At the HSE06 ΔSCF on r2SCAN+rVV10 geometries level, a surface Mg atom (bonded to 4 O, and to 2 F of the adsorbate; 0.2 Å above the adsorbate-free surface's top heavy atom) beside reacted CF2 (split into CO (with O from the slab, on Mg) and 2 × F (on Mg)) on bare MgO(100) (coverage 0.71 per nm²) (remark: its lab check passed, but had no case like this; other products may be lower) shows a core-level Mg 2p3/2 binding-energy shift (relative to the substrate's own line) of 0.52 eV.

According to PBEsol ΔSCF on r2SCAN+rVV10 geometries, a Mg atom (bonded to 2 C, and to 2 O of the surface) of intact adsorbed MgCp2 on bare a-InGaZnO4 surface (surface concentration Γ = 0.86 nm⁻²) (remark: not checked against measurements; one small patch, and a learned potential made the glass; partly dissociated, with a bond stretched by over 18%; at best metastable, as a reacted form is lower) has a core-level Mg 2p3/2 binding-energy shift (relative to Mg bonded to 10 C in gaseous MgCp2) of -0.55 eV.

According to r2SCAN ΔSCF on r2SCAN+rVV10 geometries, a Mg atom (bonded to 4 C, and to 2 Si of the surface) of intact adsorbed MgCp2 on clean (100) surface of silicon with p(2×2) ordering of buckled dimers (surface concentration Γ = 0.85 nm⁻²) (remark: not checked against measurements; partly dissociated, with a bond stretched by over 18%) has a core-level Mg 2p3/2 binding-energy shift (relative to Mg bonded to 10 C in gaseous MgCp2) of -0.53 eV, an initial-state part of the Mg 2p3/2 shift (relative to Mg bonded to 10 C in gaseous MgCp2) of 1.97 eV and a final-state (screening) part of the Mg 2p3/2 shift (relative to Mg bonded to 10 C in gaseous MgCp2) of -2.50 eV.

According to r2SCAN ΔSCF on r2SCAN+rVV10 geometries, a Mg atom (in H2MgN; bonded to N, and to 2 O of the surface) of the adsorbed product of the step O-Mg(C5H5)* + NH3 → O-Mg(NH2)* + CpH (earlier: MgCp2 binds at O-H and loses Cp as CpH) on α-cristobalite SiO2(101) with 4.9 single silanols per nm² (coverage 0.61 per nm²) (remark: not checked against measurements; the product may have lower forms) has a core-level Mg 2p3/2 binding-energy shift (relative to Mg bonded to 10 C in gaseous MgCp2) of -0.31 eV, an initial-state part of the Mg 2p3/2 shift (relative to Mg bonded to 10 C in gaseous MgCp2) of -0.43 eV and a final-state (screening) part of the Mg 2p3/2 shift (relative to Mg bonded to 10 C in gaseous MgCp2) of 0.12 eV.